First-principles data

crystal  space group  case  theory  computed bandgap energy [eV]
monoclinic ZnInGe3  Cm, #8  -  HSE06  0.00
tetragonal In4GeS3  I4/mmm, #139  +2% uniaxial strain along [100], other dimensions held  HSE06  0.00
MgCN2  P63/mmc  at 4.5 GPa  DD-RSH-CAM  6.40
Nb4AsP3  Pmm2  -4.5% biaxial strain in the (001) plane  HSE06  0.00
rhombohedral K2BaMo2O8  R-3m, #166  -  r2SCAN  4.89
tetragonal Cs2SrCl4  I4/mmm, #139  on the lattice of Cs2CaCl4  PBE0  7.15
triclinic Mn2As7P  P1, #1  -  HSE06  1.15
rhombohedral Cd3Hg2Zn2S7  R3m, #160  -  PBEsol  0.42